Calculations on an F atom (bonded to Mo; F-Mo 1.85 Å) of intact adsorbed MoF6 on adsorbate-free Rh (111) facet (adsorbate coverage of 1.01 per nm²) with r²SCAN+rVV10 yield a height above the topmost non-hydrogen atom of the adsorbate-free surface of 2.9 angstrom.